First-principles data

amorphous ternary oxide containing indium and gallium in a mole ratio of 1 to 5, Ga atom (neighbours O at 1.87, 1.90, 2.00 and 2.12 Å; H at 1.57 Å; nearest metal Ga at 3.00 Å; 1.57 Å from the defect) at interstitial H (charge -1; as H on metal; nearest metals Ga at 1.6 Å, Ga at 2.3 Å, Ga at 2.4 Å, Ga at 2.8 Å and Ga at 3.0 Å) / HSE06 ΔSCF on r2SCAN geometries (remark: not checked against measurements; a learned potential made the glass; usually not the lowest form at this charge; without the cell's charged background, about 0.2 eV higher per unit of positive charge) / core-level Ga 2p binding-energy shift (relative to its element's mean in the defect-free film) -0.51 eV
amorphous Ga-Zn oxide (Ga:Zn = 5:1), Ga atom (with a share of the trapped electrons; neighbours O at 1.88, 1.92 and 1.95 Å; nearest metal Ga at 2.49 Å; 4.66 Å from the defect) at interstitial H (charge -1; as a hydroxyl; nearest metals Ga at 2.4 Å, Ga at 2.5 Å, Ga at 2.6 Å, Ga at 2.6 Å and Ga at 2.9 Å) / LAK ΔSCF on r2SCAN geometries (remark: not checked against measurements; a learned potential made the glass; metals trap two of the electrons; includes a lasting rearrangement of the glass; without the cell's charged background, about 0.2 eV higher per unit of positive charge) / core-level Ga 2p binding-energy shift (relative to its element's mean in the defect-free film) -0.17 eV